Calculated properties

GaZn₂MgSr (space group I4mm) was studied in r²SCAN, where its NN Zn–Ga separation equals 2.56 Å, its NN Mg–Zn separation equals 2.72 Å and its NN Sr–Zn separation equals 3.42 Å.

Within r2SCAN+U, Bi₆CoO₁₆S₂ (space group C2) is found to have a NN S–O separation of 1.46 Å, a NN Co–O separation of 1.92 Å and a NN Bi–O separation of 2.12 Å.

Within r2SCAN+rVV10, La₂GeAs (space group Cmcm) is found to have a nearest-neighbour spacing d(Ge–Ge) of 2.75 Å and a NN La–As separation of 2.95 Å.

Np₂Sr₂O₇ (space group P2₁/m) was studied in r²SCAN, where its NN Np–O separation equals 1.94 Å and its NN Sr–O separation equals 2.49 Å.